DFT results

We ran scalar-relativistic PBE0 on a two-atom system of uncharged Ti and Se in free space (CM-frame energies, classical scattering off the repulsive wall of the lowest electronic state found) (remark: not checked against measurements) and found that its momentum transfer cross-section σmt at a collision energy of 100 eV is 3.90 Å², its momentum transfer cross-section σmt at a collision energy of 300 eV is 2.36 Å², its momentum transfer cross-section σmt at a collision energy of 1000 eV is 1.17 Å² and its momentum transfer cross-section σmt at a collision energy of 3000 eV is 0.585 Å².